First-principles data

compound; symmetry; case; functional; largest lasting moment of a d shell in the paramagnet [μB]; largest instantaneous moment of a d shell [μB]
NiPdLa2Sb2; P-6m2; (11-20) face, 4.5 Å film; PBEsol+DMFT; 0.029; 0.952